Calculated properties

Within rev-vdW-DF2, the reaction SiHN(C(CH3)(NCH3))(CH3)* → Me-amd* + SiH* on Si-terminated NiSi2(111) (Me-amd: N,N'-dimethylacetamidinate) (remark: the barrier may be too low, as DFT didn't follow the whole path) is found to have a breaking N-Si bond distance at the TS of 2.99 Å, a magnitude of the imaginary vibrational wavenumber at the saddle point, slab kept rigid of 31 cm⁻¹, a net adsorbate charge at the transition state from Bader analysis of -0.64 e and a ΔZPE‡ (forward) of -0.11 eV.
Within rev-vdW-DF2, the reaction SiIN(CH3)2* → N(CH3)2* + SiI* on Si/Ti-terminated C54-TiSi2(131) (axes a < b < c) (remark: the barrier may be far too high, as the path may not begin at the reactant's lowest pose) is found to have a breaking N-Si bond distance at the TS of 3.63 Å, a magnitude of the imaginary vibrational wavenumber at the saddle point, slab kept rigid of 42 cm⁻¹, a net adsorbate charge at the transition state from Bader analysis of -0.64 e and a ΔZPE‡ (forward) of -0.08 eV.